formula  space group  theory  bulk modulus B0 [GPa]
trigonal AlGa2Pt2  P-3m1  PET-OMat-S (machine-learned potential)  135